DFT results

amorphous InGaZnO4, Ga atom (neighbours O at 1.79, 1.83, 1.83 and 1.89 Å; nearest metal Ga at 3.08 Å; 3.79 Å from the defect) at interstitial H (charge +1; as a hydroxyl; nearest metals Ga at 2.4 Å, Zn at 2.5 Å, In at 2.7 Å, Ga at 2.8 Å and In at 3.1 Å); HSE06 on r2SCAN geometries (remark: such values missed their lab check; a learned potential made the glass; the sign means little, as η is near 1); ⁷¹Ga NMR quadrupolar coupling parameter C_Q -21.6 MHz; η_Q 0.92